Computed values

r²SCAN predicts that ZrPd3 [Pm-3m] has a r2SCAN resistivity of a square wire of width 8 nm at 300 K of 53.5 μΩ·cm.